Simulation summary

Mg3Zn4Ga4 (space group Immm) by r²SCAN -> stiffness matrix element C11 62.0 GPa, stiffness matrix element C12 50.6 GPa, stiffness matrix element C13 38.5 GPa, stiffness matrix element C22 120 GPa, stiffness matrix element C23 52.0 GPa, stiffness matrix element C33 146 GPa